Simulation summary

crystal  symmetry  expt.  theory  result
K2NaAlAs2  Ibam  density = 2.85 g/cm³ (orthorhombic, X-ray density)  r2SCAN+rVV10  density 2.90 g/cm³; energy above competing phases -66 meV/atom; cohesive energy 2.88 eV/atom
trigonal Al2 C1 S1  P-3m1  -  optB86b-vdW  density 2.62 g/cm³; energy above competing phases -27 meV/atom
BaMgBiF  P4/nmm  -  r2SCAN+rVV10  density 6.12 g/cm³; energy above competing phases -26 meV/atom; cohesive energy 3.99 eV/atom
triclinic Cu1 Li2 O8 W2  P-1  -  r2SCAN+U  density 6.85 g/cm³; energy above competing phases -12 meV/atom
Heusler Pd2HfIn  -  -  DFT (r2SCAN)  density 12.01 g/cm³; cohesive energy 4.99 eV/atom; states at Fermi level 0.546 per eV per atom
monoclinic Ge4 In1 Li2 Y4  C2/m  -  DFT (r2SCAN)  density 5.47 g/cm³; energy above competing phases 3 meV/atom; cohesive energy 4.25 eV/atom; states at Fermi level 0.25 per eV per atom
MnFe6Ga6  Immm  -  DFT-PBEsol  density 7.86 g/cm³; energy above competing phases 25 meV/atom; states at Fermi level 0.57 per eV per atom
cubic Cu2 Ga1 Sr1  Fm-3m  -  DFT (r2SCAN)  density 6.27 g/cm³; energy above competing phases 372 meV/atom; cohesive energy 3.01 eV/atom; states at Fermi level 0.61 per eV per atom
rutile RuO2  -  density = 6.97 g/cm³ (tetragonal, relative density)  DFT-PBEsol  density 7.17 g/cm³; energy above competing phases -193 meV/atom; states at Fermi level 0.57 per eV per atom
ximengite (BiPO4)  -  density = 5.534 g/cm³ (ximengite, X-ray)  r2SCAN+rVV10  density 5.59 g/cm³; energy above competing phases 35 meV/atom; cohesive energy 5.03 eV/atom
cubic Ba2 Mn1 O6 Ti1  Fm-3m  -  r2SCAN+U  density 6.38 g/cm³; energy above competing phases 64 meV/atom
orthorhombic O1 V1  Pmmn  O1 V1 (cubic, Fm-3m): cohesive energy = 6.1555 eV per atom (0 K); O1 V1 (cubic, defect NaCl type, Fm-3m): density = 5.76 g/cm³  DFT (r2SCAN)  density 5.71 g/cm³; energy above competing phases 34 meV/atom; cohesive energy 5.97 eV/atom
monoclinic Hf1 Se3  P2_1/m  -  optB86b-vdW  density 7.37 g/cm³; energy above competing phases -25 meV/atom; states at Fermi level 0.09 per eV per atom
monoclinic Bi1 O5 Pb1 V1  C2/m  -  DFT (r2SCAN)  density 7.45 g/cm³; energy above competing phases 9 meV/atom; cohesive energy 4.91 eV/atom
rhombohedral Ag6 Cl12 Os1  R-3  -  r2SCAN+rVV10  density 4.84 g/cm³; energy above competing phases 16 meV/atom; cohesive energy 2.95 eV/atom; states at Fermi level 0.24 per eV per atom
α-YAl3  -  YAl3 (hexagonal, high-temperature): density = 3.6 g/cm³  DFT (r2SCAN)  density 3.59 g/cm³; energy above competing phases -27 meV/atom; cohesive energy 4.19 eV/atom; states at Fermi level 0.34 per eV per atom